Q: What does DFT-r2SCAN give for Hf2ZrTiO8 (P-42m) (-2.4% biaxial strain in the (001) plane)?
A: The strain normal to the (001) plane is 2.064 %.